Computed values

Crystal, System, Theory, Remark, Share of the named motion in the band [%]
α-cristobalite SiO2(101) with 4.9 single silanols per nm², "band of the wag of OH2 bonded to La (mixed with the rock of OH2 bonded to La; one mode per cell) at the reacting site before the step La-O-H* + HfCl4 → La-O-HfCl3* + HCl (earlier: LaCp3 binds at O-H and loses Cp as CpH, then H2O replaces the grafted group's Cp with OH, releasing CpH (twice)), 1.6 nm² cell", r²SCAN+rVV10, "other bonds also changed, which the equation doesn't show; less sure, as it couples to atoms that were held", 52
clean (110) surface of molybdenum, "band of the umbrella of CH3 bonded to C (mixed with the antisymmetric deformation of CH3 bonded to C; the lower in wavenumber of 2 such; one mode per cell) at the reacting site before the step Et* → CH2=CH2* + H* (earlier: Et is adsorbed alone), 1.1 nm² per periodic cell", r²SCAN+rVV10, -, 55
hydroxylated (0001) surface of α-Al2O3 at a bridging OH coverage of 15.3 nm⁻², "band of the Al-O stretch of OH bonded to two Al and Mo (mixed with the bend of OH bonded to two Al and Mo; antisymmetric Mo-O stretch of O bonded to two Al and Mo; one mode per cell) at the reacting site before the step O-H* + (O)2MoF4* → (O)3MoF3* + HF (earlier: MoF6 binds at O-H and loses F as HF, then the grafted group loses F as HF to another O-H), 1.4 nm² per periodic cell", r²SCAN+rVV10, "less sure, as it couples to atoms that were held", 24
clean (111) surface of rhodium, "band of the skeletal bend at Mo bonded to five F and three Rh (mixed with the Mo-F stretch of F bonded to Mo and Rh; the higher in wavenumber of 2 such; one mode per cell) at the reacting site after the step MoF6 → MoF5* + F*, 1.0 nm² per periodic cell", r²SCAN+rVV10, the product may have lower forms, 29
"hydroxylated m-HfO2(-111) surface (OH coverage: 2.3 nm⁻² terminal, 2.3 nm⁻² bridging)", "band of the Hf-O stretch of OH bonded to two Hf (mixed with the antisymmetric Hf-O stretch of O bonded to four Hf; antisymmetric Hf-O stretch of O bonded to C and two Hf; one mode per cell) at the reacting site after the step O-H* + Hf(OMe)4 → O-Hf(OMe)3* + MeOH, 1.3 nm² per periodic cell", r²SCAN+rVV10, "the product may have lower forms; less sure, as it couples to atoms that were held", 43
a-InGaZnO4 (6.9 OH/nm²), "band of the antisymmetric Ga-O stretch of O bonded to three Ga and Zn (mixed with the Zn-O stretch of O bonded to three Ga and Zn; one mode per cell) at the reacting site before the step O-GaMe2* + H2O → O-GaMe(OH)* + CH4 (earlier: GaMe3 binds at O-H and loses Me as CH4), 1.2 nm² per periodic cell", r²SCAN+rVV10, "one small patch, and a learned potential made the glass; less sure, as it couples to atoms that were held", 42
(0001) face of beta-Si3N4 carrying 6.0 NH2 sites and 6.0 NH sites per nm², "band of the symmetric Si-Cl stretch of Cl bonded to Si (mixed with the skeletal bend at Si bonded to C, two Cl and N; one mode per cell) at the reacting site after the step N-H* + Si(nPr)Cl3 → N-Si(nPr)Cl2* + HCl, 1.5 nm² per periodic cell", r²SCAN+rVV10, "the product may have lower forms; less sure, as it couples to atoms that were held", 54
"(001) face of silicon (2×1 structure, rest of the surface covered with H)", "band of the rock of SiH3 bonded to Si (mixed with the motion of the slab's own bonds; Si-Cl stretch of Cl bonded to Si; 2 modes per cell) at the reacting site after the step SiH3Cl(g) → SiH3* + Cl* (at the two atoms of one dimer (bare Si and bare Si)), 2.4 nm² per periodic cell", r²SCAN+rVV10, the product may have lower forms, 59